DFT results

bixbyite indium(III) oxide, V_O, charge +1, spin 1/2, about C1 symmetry, nucleus: In with 6 O at 2.17 to 2.28 Å, 3.36 Å from the atom with the most spin; DD-PBE0 on HSE06 geometries (remark: probably depends on the cell's size); ¹¹⁵In nuclear quadrupole coupling constant: 174 MHz; N↑ − N↓ in the atom's Voronoi cell: 0.007 electrons